Calculated properties

gaseous CH3CH2OH by PBE0-D3(BJ) -> electric dipole moment 1.55 D, HOMO energy level -7.84 eV, calculated HOMO–LUMO energy gap 7.65 eV, vibrational energy at 0 K 210.4 kJ/mol, standard-state entropy at 298 K 270 J/(mol K)